Compound, System, Functional, Remark, Result
[MoO2(O2)(OH)]⁻(aq), "roughly trigonal bipyramidal, singlet, ligand bound by 2 O; ligand, in any protonation state: peroxide", ωB97M-V/SMD//B3LYP-D4 with no outer waters, -, IAO charge on Mo 1.88 e; q_IAO(O2 ligand) -0.99 e; mean q_IAO per oxo ligand -0.73 e; IAO fragment charge of the hydroxido ligand -0.44 e; max q_IAO(H) 0.412 e
amorphous GaZnO_x (Ga/Zn = 5/1), "Ga atom (bonded to 4 O; 3.93 Å from the defect) at an O vacancy (charge 0; the missing O was bonded to 3 Ga; nearest metals Ga at 1.6 Å, Ga at 1.6 Å, Ga at 2.3 Å, Ga at 3.3 Å and Ga at 3.7 Å)", HSE06 on r²SCAN geometries, such values missed their lab check; a learned potential made the glass, ⁷¹Ga quadrupolar coupling constant C_Q 17.1 MHz